Simulation summary

clean W(110) surface after addition of 1.2 H/nm², recoil ejection of W from the surface, out-of-plane outward kick to W, recoil energy 11.1 eV, surface bonds 10 W-W and 1 W-H, 1.10 Å below the highest atom, 0.85 nm² cell, T 0 K, one MD run / r2SCAN molecular dynamics / magnetic moment within the W's atomic spheres (at 164.27 fs): 4.38 μB / magnetic moment within the W's atomic spheres (at 211.48 fs): 4.49 μB / magnetic moment within the W's atomic spheres (at 267.52 fs): 4.53 μB